Simulation summary

According to r²SCAN, C on O's site next to Si on Hf's site in monoclinic HfO2 (space group P21/c) (on the O site with 4 Hf neighbours at a mean 2.20 Å, net spin 1 μB at charge +1 and 0 μB at charge 0) (remark: it has rearranged away from the named sites; one charge is never the lowest (negative U); this method missed its lab check) has a charge-state transition level (+1/0) referenced to the VBM of 2.80 eV and a charge-state transition level (+1/0) under the CBM of 1.78 eV.

According to r2SCAN+rVV10, magnesium–nitrogen-vacancy complex, with magnesium on the boron sublattice, in a free-standing hexagonal BN monolayer (remark: such values missed their lab check) has a charge-state transition level (+1/0) referenced to the VBM of -0.35 eV, a position of the +1/0 defect transition level relative to E$_{vac}$ of -6.39 eV, a charge-state transition level (0/−1) referenced to the VBM of 3.86 eV and a position of the 0/-1 defect transition level relative to E$_{vac}$ of -2.18 eV.

According to r2SCAN+rVV10, the etch step (*N)2(*NH)Si(OH) + H2O(g) + H2O(g) → (*N)(*NH)Si(OH)2 + *NH + H2O(g) (H2O breaking the Si-N back bond (to *N), with a second H2O as the proton's relay) on a-Si$_{3}$N$_{4}$ surface at coverages of 4.3 nm⁻² for NH$_{2}$ and 4.3 nm⁻² for NH (reacting Si: initial d(Si-O) = 1.64 Å, d(Si-N) = 1.71, 1.79, 1.86 Å, 1.86 Å bond broken, 1.16 nm² supercell) (remark: its edge-sharing tetrahedra may be unusually reactive; one patch of a glass that a learned potential made; one site of one small amorphous model; the surface is metastable, as it has a lower form) has a new Si-O bond length in the product of 1.66 Å and a new N-H bond length in the product of 1.02 Å.

At the harmonic transition-state theory on RPBE//rev-vdW-DF2 level, MoO$_{2}$Br$_{2}$* dissociation into MoOBr$_{2}$* and O* on the Si-terminated (112) surface of tetragonal MoSi$_{2}$ with 8.1 preadsorbed Cl atoms per nm² (cell cross-section 1.24 nm^2) (remark: the surface itself rearranges; an adsorbed state may be short-lived; the layer has a lower arrangement that the search missed; the layer rearranges into a higher form than its reference, and a lower one may exist; may include a further rebuilding of the surface; may be too fast, as any rise to the separated fragments isn't counted; the reactant is unbound in this method, so this means little) shows a decadic logarithm of the forward rate coefficient in s⁻¹ at 200 °C of -5.8, a decadic logarithm of the forward rate coefficient in s⁻¹ at 300 °C of -2.8 and a decadic logarithm of the forward rate coefficient in s⁻¹ at 400 °C of -0.7.

At the HSE06 (partly with r2SCAN force constants) + T-matrix and Boltzmann transport level, a Pt atom occupying an Al lattice site ($\mathrm{Pt_{Al}}$) in alpha-Al$_{2}$O$_{3}$ (charge state -3, off-center Pt, phonon-carrier scattering neglected, directionally averaged) (remark: the same calculation in r2SCAN missed its lab check on dopants that give free carriers; the defect's scattering is probably a little low; may not be converged in the phonon mesh; rough, as it's largely extrapolated to long waves) shows a lattice thermal conductivity at 300 K for a defect concentration of 1 × 10²¹ cm⁻³ of 6.65 W/(m·K).

According to transition-state theory with Eckart tunneling on r2SCAN-D4//ωB97X-D3(BJ), the gas-phase abstraction Sc(Me-amd)Cp2 + OH → Sc(CH3NC(CH2)NCH3)Cp2 + H2O (Me-amd: N,N'-dimethylacetamidinate) (remark: not checked against measurements) has a log10 of the high-pressure-limit rate constant (cm³ molecule⁻¹ s⁻¹) at 100 °C of -10.0, a log10 of the high-pressure-limit rate constant (cm³ molecule⁻¹ s⁻¹) at 200 °C of -10.7, a log10 of the high-pressure-limit rate constant (cm³ molecule⁻¹ s⁻¹) at 300 °C of -11.1 and a log10 of the high-pressure-limit rate constant (cm³ molecule⁻¹ s⁻¹) at 400 °C of -11.4.

According to r2SCAN on HSE06 geometries, a Hf atom occupying a Mg lattice site ($\mathrm{Hf_{Mg}}$) in periclase (MgO) (charge +1, spin 1/2, about D4h symmetry, nucleus: Hf with 6 O at 2.08 to 2.17 Å, part of the defect and with the most spin) has a local spin population from Voronoi analysis of 0.641 electrons.

According to HSE06 on r2SCAN+rVV10 geometries, cation–anion codoped Pca2₁ Hf$_{0.5}$Zr$_{0.5}$O$_{2}$ (Y on 6.25% of cation sites, H on 3.12% of anion sites) (zero stress, one Hf$_{15}$Zr$_{15}$Y$_{2}$O$_{62}$H$_{2}$ special quasirandom structure (SQS)) (remark: not checked against measurements) has a calculated bandgap energy (counting any defect levels) of 5.66 eV.

According to LAK on r2SCAN geometries, Ge (Fd-3m) with Cd on 1.56% of the Ge sites (6.8×10²⁰ cm⁻³) (periodic array of neutral dopants, at the undoped r2SCAN lattice, no spin-orbit coupling, conduction band edge taken at L) (remark: not checked against measurements) has a doping-induced energy shift of the bottom level of the split CB edge manifold of 0.041 eV, a spectral weight of the lowest sublevel of the split CBM of 82 %, a change in energy on doping of the second-lowest level arising from the conduction band edge splitting of 0.281 eV and a spectral weight (split conduction band edge, 2nd-lowest level) of 11 %.

At the LAK ΔSCF on r2SCAN geometries level, an O atom (neighbours In at 2.12 Å (which has 5 O), In at 2.13 Å (5 O), In at 2.16 Å (4 O); 2.64 Å from the defect) at interstitial H (charge -1; as H on metal; nearest metals In at 1.9 Å, In at 2.0 Å, In at 2.8 Å, In at 3.0 Å and In at 3.3 Å) in In$_{2}$O$_{3}$ (amorphous) (remark: not checked against measurements; a learned potential made the glass; usually not the lowest form at this charge; without the cell's charged background, about 0.2 eV higher per unit of positive charge) shows an O 1s chemical shift in binding energy, referenced to the average of all O sites in the defect-free film of -0.60 eV.

According to transition-state theory on r2SCAN+rVV10 with PBEsol's prefactor, a single Ge adatom on Zr(0001) (remark: this method missed its lab check on barriers; the slab's magnetism may be an artefact) has a surface-diffusion hop rate per path, lowest-barrier direction, 25 °C of 4.1e+10 s⁻¹ and a surface-diffusion hop rate per path, lowest-barrier direction, 100 °C of 1e+11 s⁻¹.

According to HSE06, Be on Zr's site in monoclinic ZrO2 (space group P21/c) (net spin 0 μB at charge 0 and 1 μB at charge -1, in a metastable form at charge -1) (remark: it has rearranged away from the named sites; the same atoms are lower as another defect; one charge is never the lowest (negative U)) has a mass-weighted atomic displacement between the relaxed 0 and -1 charge states of 6.39 amu^½ Å and a maximum atomic displacement between charge states 0 and -1 of 0.89 Å.

According to HSE06-D3(BJ)//r2SCAN+rVV10, the reaction Sn(OiPr)4* + 4 H* (on O) → Sn vacancy holding 4 H + Sn(OiPr)4(g) at a top Sn atom (originally bonded to 5 O) on pristine rutile SnO$_{2}$(110) (1.29 nm^2 surface supercell) (remark: not checked against measurements; a state may be metastable; sensitive to the slab's thickness) has a ΔE$_{des}$ of the etch product of 3.64 eV.

According to HSE06, C_O near the a-HfO$_{2}$/a-InGaZn$_{4}$O$_{7}$ interface (at a depth of 0.2 Å in amorphous HfO$_{2}$ from interface 1) (remark: one site in one model; one charge is only metastable; includes a wider rearrangement of the stack; this method missed its lab check) has a 0/-2 CTL referenced to the VBM of amorphous InGaZn$_{4}$O$_{7}$ of 3.29 eV.

At the PBEsol level, P21/c ZrO$_{2}$ co-doped with 3.12% V on the cation sublattice and 1.56% N on the anion sublattice (zero stress, one Zr$_{31}$VO$_{63}$N special quasirandom structure (SQS)) (remark: not checked against measurements) shows a shortest edge length of the pseudo-cubic unit cell of 5.125 Å, an intermediate pseudocubic lattice constant of 5.198 Å and a largest of the three pseudocubic cell lengths of 5.292 Å.

According to binary-encounter-Bethe (BEB) theory on G0W0 levels//ωB97X-D3(BJ), gaseous Ru(EtCp)(CO) (name: carbonyl(ethylcyclopentadienyl)ruthenium) (remark: not checked against measurements) has a total electron-impact ionization cross section at the peak of 28.6 Å² and an electron kinetic energy at the ionisation cross-section peak (E$_{peak}$) of 73 eV.

At the r²SCAN level, GaN (space group F$\bar{4}$3m) (fully relaxed (111)[11$\bar{2}$] shear deformation) (remark: not checked against measurements; another distortion may set in much earlier) shows an engineering shear strain at peak shear stress of 45.5 %.

At the HISS level, molecular N$_{2}$ at an interstitial site in a-In-Ga-O (In:Ga atomic ratio 2:1) (void-adjacent site where it sits as molecular N$_{2}$ in charge state 0, one N bonded to In at 2.45 Å and the other to no metal, E$_{F}$ at the CBM, relative to N$_{2}$ gas) (remark: a learned potential made the glass; not checked against measurements; without dispersion; one site in one model) shows an E^f (q = 0) of 0.84 eV.

At the TASK on r2SCAN+rVV10 geometries level, a shorted capacitor of polar (Pca21) Hf0.5Zr0.5O2 (001) between Si-ended CoSi2(001) electrodes (8 cation planes thick, ordered alloy, fluorite-type CoSi2 strained to fit the film, abrupt single-domain model, polarization counted from cubic fluorite, with 1/2 O removed and 1/2 N added for each outermost cation at its top interface) (remark: not checked against measurements; the electrode is strained by up to 5.1%) shows a difference in electron barrier height averaged over both contacts (upward minus downward polarisation) of 0.29 eV.

At the optB88-vdW//rev-vdW-DF2 level, the reaction AlH(CH3)2* → AlH(CH3)* + CH3* on Al/Sc-terminated Al3Sc(111) precovered with 8.6 Cl per nm² (1.16 nm² cell) (remark: the same calculation in rev-vdW-DF2 missed its lab check on clean surfaces' barriers; an adsorbed state may be short-lived) shows a reverse activation energy relative to the separately adsorbed products of 1.26 eV.

At the rev-vdW-DF2 level, the reaction MoH(Cp)* → Mo(Cp)* + H* on Si-terminated Mo5Si3(110) (remark: this method missed its lab check) shows a reaction barrier measured from the adsorbed reactant of 0.07 eV.

At the PBE0-D3(BJ)//ωB97X-D3(BJ) level, an intermediate of the gas-phase protolysis Pt(CH3)2CpCl + HCl → Pt(CH3)CpCl2 + CH4 (2S + 1 = 1, sole reacting bonds: old Pt-C, new H-C) (remark: not checked against measurements) shows a H − H(separated reactants) at 298 K of 130.6 kJ mol⁻¹.

According to TASK on r2SCAN geometries, Bi-doped β-Ga$_{2}$O$_{3}$ (C2/m, 4.17% of Ga sites substituted, 1.6×10²¹ cm⁻³) (ordered array of neutral impurities, 6 nearest-neighbor O, pure host's r2SCAN lattice, local symmetry C$_{s}$, spin-orbit coupling neglected) (remark: not checked against measurements) has a calculated mean in-gap impurity-band position ⟨E$_{IB}$⟩ − E$_{VBM}$ of 1.46 eV, a calculated offset from the valence band maximum to the bottom of the in-gap dopant band of 1.27 eV, a calculated top of the impurity band in the band gap, measured from the valence band maximum of 1.53 eV, a filling fraction of the dopant-induced band in the gap of 100 %, an in-gap IB weight on Bi of 28 % and a contribution from the neighbours of Bi to the impurity band in the band gap of 61 %.

At the HSE06 level, a Fe atom occupying a Si lattice site ($\mathrm{Fe_{Si}}$) in 3C-SiC (M$_{tot}$ = 2 μ_B at q = +2, M$_{tot}$ = 1 μ_B at q = +1) (remark: the spin is unsure; such values missed their lab check) shows a spectral width of the emission at T = 0 K (e⁻ capture, initial q = +2) of 0.30 eV.

At the HSE06 level, a Pt atom occupying a Ga lattice site ($\mathrm{Pt_{Ga}}$) in zinc-blende GaP (charge +1, spin 1, about Cs symmetry, nucleus: Pt with 4 P at 2.31 to 2.34 Å, part of the defect and with the most spin) (remark: transition-metal guests' couplings missed their lab check; the ground state is unsure; much of the isotropic part may be the PAW potential's error; the orbital term is left out, and may be large) shows an average of the three principal values of the ¹⁹⁵Pt hyperfine tensor of -535 MHz.

According to PBEsol, rock-salt Zn$_{0.67}$Mg$_{0.33}$O with 8.33% of the cations replaced by Li and 4.17% of the O atoms removed for charge neutrality (zero stress, one Zn$_{28}$Mg$_{16}$Li$_{4}$O$_{46}$ special quasirandom structure (SQS)) (remark: the same calculation in r2SCAN+rVV10 missed its lab check) has an energy relative to the wurtzite-type (B4) structure of 15.0 meV per formula unit.

According to HSE06 on r2SCAN geometries, an O atom (bonded to 3 Ga; 2.01 Å from the defect) at an O vacancy with one H 2.1 Å away (charge -1; as H on metal; the missing O was bonded to 3 Ga; the metals nearest to the vacant site are Ga at 1.5 Å, Ga at 1.6 Å, Ga at 2.1 Å, Ga at 3.2 Å and Zn at 3.3 Å) in amorphous gallium zinc oxide with an atomic Ga:Zn ratio of 5:1 (remark: such values missed their lab check; a learned potential made the glass; metals trap two of the electrons) has a ¹⁷O quadrupole coupling constant (C_Q) of 3.20 MHz.

At the HSE06 on r2SCAN geometries level, a Zn atom (neighbours O at 1.94, 1.96, 1.99 and 2.07 Å; nearest metal Zn at 2.76 Å; 2.83 Å from the defect) at interstitial H (charge +1; as a hydroxyl; nearest metals In at 2.5 Å, Zn at 2.5 Å, Zn at 2.6 Å, Zn at 2.8 Å and Zn at 2.8 Å) in amorphous indium zinc oxide with an atomic In:Zn ratio of 1:5 (remark: such values missed their lab check; a learned potential made the glass; includes a lasting rearrangement of the glass) shows a ⁶⁷Zn quadrupole coupling C_Q (eQV_zz/h) of 17.3 MHz and an asymmetry η$_{Q}$ of the quadrupole coupling tensor of 0.37.

At the PBE0-D3(BJ)//ωB97X-D3(BJ) level, the product complex of the gas-phase protolysis Ir(EtCp)(CO)2 + CH3OH → Ir(CH3O)(CO)2 + EtCpH (singlet; EtCpH: 1-ethylcyclopentadiene) (remark: not checked against measurements) shows a H − H(separated reactants) at 298 K of 52.0 kJ mol⁻¹.

According to rev-vdW-DF2, the H-transfer step from adsorbed CHCHCHCHCHCHO to the Rh(100) surface, CHCHCHCHCHCHO* → CHCHCCHCHCHO* + H* has a breaking C-H bond distance at the TS of 1.58 Å, a ν‡ (magnitude of the imaginary frequency, fixed slab) of 774 cm-1, a q$_{Bader}$(ads) at the TS of -0.86 e and a ZPE(TS) − ZPE(reactant state) of -0.17 eV.

According to PBEsol, diffusion of the pair of substitutional Zn and a vacancy on Ru sites along the Σ3 (112)[1$\bar{1}$0] symmetric tilt grain boundary in CsCl-type RuAl (remark: not checked against measurements) has a migration activation energy E$_{a}$,m parallel to [1$\bar{1}$0] of 2.49 eV.

At the LAK on r2SCAN geometries level, heavily doped CdTe (F-43m) with 1.56% substitution of Te by Cl ([Cl] = 2.3×10²⁰ cm⁻³) (periodically arranged neutral impurities, cell dimensions from r2SCAN+rVV10 for the undoped crystal, no spin-orbit interaction) (remark: not checked against measurements) shows a Fermi level relative to the conduction band minimum of the undoped host at the same electron concentration with a jellium background of 0.747 eV.